Computed values

We ran CHGNet 0.3.0 (machine-learned potential) on antifluorite magnesium stannide (space group Fm-3m) (at 2 GPa) and found that its lowest zone-center optical phonon frequency (negative if imaginary) is 180.5 cm⁻¹.
When SiSnGe2O8 (space group P2/m) is calculated with SevenNet-0 (machine-learned potential), the lowest zone-center optical phonon frequency (negative if imaginary) is 135.4 cm⁻¹.
We ran PET-OMat-S (machine-learned potential) on PdInSn (space group P3m1) and found that its lowest zone-center optical phonon frequency (negative if imaginary) is 67.42 cm⁻¹.
We ran PET-MAD-S 1.6 (machine-learned potential) on GaAlP2 (space group P3m1) (uniaxial [0001] strain of -0.8%) and found that its lowest zone-center optical phonon frequency (negative if imaginary) is 96.41 cm⁻¹.
We ran PBE on anti-CdI2-type CTa2 and found that its lowest zone-center optical phonon frequency (negative if imaginary) is 124.5 cm⁻¹.
We ran PET-OMat-S (machine-learned potential) on VSiCSn (space group Pmm2) (remark: not the ground state) and found that its lowest zone-center optical phonon frequency (negative if imaginary) is 86.02 cm⁻¹.
When HfSSe (space group C2/m) (at 3 GPa) is calculated with PET-MAD-S 1.6+D3(BJ) (machine-learned potential), the lowest zone-center optical phonon frequency (negative if imaginary) is 57.30 cm⁻¹.
When BaPbSO6 (space group F-43m) is calculated with r2SCAN, the lowest zone-center optical phonon frequency (negative if imaginary) is -32.02 cm⁻¹.
When BaCu2PCl (space group I4mm) is calculated with PET-OMat-S+D3(BJ) (machine-learned potential), the lowest zone-center optical phonon frequency (negative if imaginary) is 50.21 cm⁻¹.
When InPS4 (space group I-4) is calculated with r2SCAN, the lowest zone-center optical phonon frequency (negative if imaginary) is 84.02 cm⁻¹, the ε∞ (isotropic average) is 5.118, the mean long-wavelength refractive index is 2.262 and the extraordinary minus ordinary refractive index is 0.058. As measured, it has a refractive index of 2.3784 (at 577 nm, in the basal plane).
We ran PBEsol+D3(BJ) on Ca2ZnP2 (space group I4/mmm) and found that its lowest zone-center optical phonon frequency (negative if imaginary) is 44.57 cm⁻¹.
We ran PBEsol on LiAgS (space group F-43m) and found that its lowest zone-center optical phonon frequency (negative if imaginary) is 150.9 cm⁻¹.
When GaInAl2O6 (space group P-3m1) is calculated with PBEsol, the lowest zone-center optical phonon frequency (negative if imaginary) is 97.76 cm⁻¹, the ε∞ (isotropic average) is 3.895, the mean long-wavelength refractive index is 1.974 and the extraordinary minus ordinary refractive index is -0.067.
When a free-standing 2D crystal of WMoS4 (ε_biax = -2% in plane) is calculated with PBE, the lowest zone-center optical phonon frequency (negative if imaginary) is 148.8 cm⁻¹.
When LuAl2GaO6 (space group R3) is calculated with r2SCAN, the lowest zone-center optical phonon frequency (negative if imaginary) is 149.8 cm⁻¹.
We ran PBE+D3 on cubic antiperovskite lithium oxychloride and found that its lowest zone-center optical phonon frequency (negative if imaginary) is 151.2 cm⁻¹.